DFT results

H2CuSeO5 (space group P-1, #2), fluorine at the oxygen position (F_O) (site 5 of 5), substitution level 1/20; DFT-HSE06; theoretical energy gap between occupied and unoccupied states 2.202 eV; net magnetic moment of the simulation cell (spin only) 3 Bohr magnetons; maximum spin magnetic moment on a single atom 0.802 Bohr magnetons
Zr3HfS7Se (space group P3m1, #156), lanthanum at the zirconium position (La_Zr) (site 1 of 3), substitution level 1/9; HSE06+D3(BJ); theoretical energy gap between occupied and unoccupied states 0.000 eV; maximum spin magnetic moment on a single atom 0.183 Bohr magnetons
indium gallium antimonide (InGa5Sb6) (space group P1, #1); DFT-r2SCAN; theoretical energy gap between occupied and unoccupied states 0.126 eV
ScAgTiS4 (space group Imma); DFT-PBEsol; theoretical energy gap between occupied and unoccupied states 0.000 eV
magnesium oxide (MgO2) (space group Pa-3, #205), bromine at the magnesium position (Br_Mg), substitution level 1/8; DD-RSH-CAM; theoretical energy gap between occupied and unoccupied states 3.382 eV; net magnetic moment of the simulation cell (spin only) 3 Bohr magnetons; maximum spin magnetic moment on a single atom 1.303 Bohr magnetons
Cs4AsI (space group R-3m, #166), germanium at the arsenic position (Ge_As), substitution level 1/4; r2SCAN+D3(BJ)-ATM; theoretical energy gap between occupied and unoccupied states 0.000 eV
strontium calcium zinc arsenide (SrCaZn2As3) (space group P-1, #2), neutral zinc antisite on the arsenic site (Zn_As) (7-fold site), supercell of 28 atoms; DFT-r2SCAN; theoretical energy gap between occupied and unoccupied states 0.000 eV
tetragonal perovskite HfSrO3, molybdenum at the strontium position (Mo_Sr), substitution level 1/8; r2SCAN+D3(BJ) (remark: doubtful: the cell's symmetry or starting geometry may have kept it from a lower structure); theoretical energy gap between occupied and unoccupied states 0.000 eV